Simulation summary

## Co<sub>4</sub>Ga<sub>11</sub>Mg (P2/m, no. 10)
r²SCAN results
shortest Co–Ga distance: 2.31 Å
shortest Mg–Co distance: 2.52 Å

## CeO<sub>2</sub>ScSe (P4mm, no. 99)
r²SCAN results
mean net atomic charge of Ce from Bader analysis: 2.01 e
mean net atomic charge of Sc from Bader analysis: 2.03 e
mean net atomic charge of O from Bader analysis: -1.36 e
mean net atomic charge of Se from Bader analysis: -1.31 e

## Ga<sub>2</sub>Ni<sub>3</sub>Y (Cmmm, no. 65)
r²SCAN results
unscreened free-carrier plasma energy ħω_p: 5.26 eV
minimum unscreened plasma energy over polarizations: 5.18 eV
lowest plasmon frequency: 14.79 eV
−ε<sub>1</sub>/ε<sub>2</sub> at 633 nm: 0.47
solar absorptance at zero transmittance: 37 %
visible light transmittance of a 10 nm film: 35 %

## As<sub>4</sub>Ba<sub>2</sub>CaIn<sub>2</sub> (C2/m, no. 12)
r2SCAN+rVV10 results
centre of gravity of the occupied As 4s states with respect to the top of the valence band: -10.22 eV
As 4p electron count per atom (filled states): 4.3
centre of gravity of the occupied As 4p states with respect to the top of the valence band: -2.14 eV

## Nb<sub>3</sub>O<sub>24</sub>P<sub>6</sub>Te (R3, no. 146)
r²SCAN results
mean atomic volume: 14.5 Å³/atom

## NiAs-type manganese selenide (P6<sub>3</sub>/mmc, no. 194)
r²SCAN results
ratio of bulk to shear moduli (K/G): 2.10
v<sub>l</sub>: 4.50 km s⁻¹
shear-wave speed c<sub>s</sub>: 2.43 km s⁻¹
Debye sound velocity v<sub>D</sub>: 2.71 km s⁻¹
θ<sub>D</sub>: 299 K
minimum lattice thermal conductivity: 0.71 W/mK
measured: MnSe (cubic, Fm-3m): Debye temperature 360 K

## Cu3ScS3 (R-3)
r²SCAN results
mean Cu Bader volume: 12.3 Å³
mean Sc Bader volume: 10.2 Å³
mean S Bader volume: 22.2 Å³

## FrEuSiS4 (P212121)
r2SCAN+rVV10 results
hull distance: 0.0 meV atom⁻¹
theoretical density: 4.50 g/cm3
heat of formation with spin-orbit effects included: -1.520 eV/atom

## ScGaS3 (Pnma)
r²SCAN results
shear modulus G: 20.9 GPa
modulus of elasticity in tension: 52.9 GPa
lateral contraction ratio ν: 0.26
theoretical density: 3.03 g/cm3
bulk modulus −V(∂P/∂V): 36.1 GPa
universal anisotropy: 1.4

## pyrochlore F<sub>6</sub>Hg<sub>2</sub>Mn<sub>2</sub>S
r2SCAN+U results
shortest Mn–F distance: 2.12 Å
shortest Hg–S distance: 2.38 Å

## CoGa<sub>4</sub>IrY<sub>2</sub> (Amm2, no. 38)
r²SCAN results
calculated electronic band gap: 0.00 eV

## Ag<sub>3</sub>Ca<sub>2</sub>Sr (P4/mmm, no. 123)
r²SCAN results
incompressibility: 37 GPa

## Er<sub>5</sub>Ni<sub>2</sub>Te<sub>2</sub> (Cmcm, no. 63)
r²SCAN results
elastic constant C<sub>11</sub>: 107 GPa
elastic constant C<sub>12</sub>: 44.8 GPa
elastic constant C<sub>13</sub>: 32.9 GPa
elastic constant C<sub>22</sub>: 98.6 GPa
elastic constant C<sub>23</sub>: 47.9 GPa
elastic constant C<sub>33</sub>: 125 GPa

## BaBr<sub>5</sub>La (C2/c, no. 15)
r2SCAN + SOC results
spin-splitting energy ΔE (VB): 0.00 meV
coefficient α of the SOC-induced valence-band spin splitting: 0.00 eV Å
spin splitting Δ<sub>CB</sub>: 0.00 meV
coefficient α of the linear-in-k spin splitting in the conduction band: 0.00 eV Å

## Pb2UF8 (I4/mmm)
r2SCAN+U results
total magnetic moment per atom: 0.18 μ_B/atom

## F<sub>4</sub>K<sub>2</sub>OTe (Cmcm, no. 63)
HSE06 results
calculated electronic band gap: 6.46 eV